Computed values

Formula	Space group	Theory	Result	observed
Ca3ZrSi2O9	P21/c	r2SCAN+D4	static dielectric constant κ 12	static permittivity 10.6 (cuspidine, ceramic, microwave frequency)
cuprostibite (Cu2Sb)	-	r2SCAN+D4	cell parameter a 3.974 Å; c-axis lattice parameter 6.036 Å	a = 4, c = 6.092 Å (tetragonal)